Calculated properties

crystal	system	theory	remark	result
diamond:As (Fd-3m host, 0.781% As occupancy of the C sites, 1.4×10²¹ dopants per cm³)	periodic array of neutral dopants, at the undoped r2SCAN lattice, no spin-orbit coupling	r2SCAN meta-GGA	not checked against measurements	band velocity relative to the undoped band's (corrected for the array's band folding, at the Fermi surface) 0.99; spectral weight kept by the unfolded band (at the Fermi surface) 78 %; share of the band on As (at the Fermi surface) 8.3 %; share of the band on the replaced atom before doping (at the Fermi surface) 0.8 %
AlN (P63mc) with Se on 2.78% of the N sites (1.3×10²¹ cm⁻³)	periodic array of neutral dopants, at the undoped r2SCAN lattice, site symmetry m, no spin-orbit coupling	TASK on r²SCAN geometries	not checked against measurements	band velocity relative to the undoped band's (corrected for the array's band folding, conduction band, at the level that one electron per dopant would reach) 0.89; spectral weight kept by the unfolded band (conduction band, at the level that one electron per dopant would reach) 69 %; share of the band on Se (conduction band, at the level that one electron per dopant would reach) 1.9 %; share of the band on the replaced atom before doping (conduction band, at the level that one electron per dopant would reach) 1.0 %
GaN (P63mc) with B on 1.39% of the Ga sites (6.1×10²⁰ cm⁻³)	periodic array of neutral dopants, at the undoped r2SCAN lattice, no spin-orbit coupling	LAK on r²SCAN geometries	not checked against measurements	band velocity relative to the undoped band's (corrected for the array's band folding, conduction band, at the level that one electron per dopant would reach) 0.99; spectral weight kept by the unfolded band (conduction band, at the level that one electron per dopant would reach) 99 %; share of the band on B (conduction band, at the level that one electron per dopant would reach) 0.3 %; share of the band on the replaced atom before doping (conduction band, at the level that one electron per dopant would reach) 0.5 %
BN in the cubic F-43m structure with 3.12% of the N atoms replaced by S (2.7×10²¹ cm⁻³)	periodic array of neutral dopants, at the undoped r2SCAN lattice, no spin-orbit coupling	LAK on r²SCAN geometries	not checked against measurements	band velocity relative to the undoped band's (corrected for the array's band folding, at the Fermi surface) 0.95; spectral weight kept by the unfolded band (at the Fermi surface) 93 %; share of the band on S (at the Fermi surface) 9.2 %; share of the band on the replaced atom before doping (at the Fermi surface) 1.2 %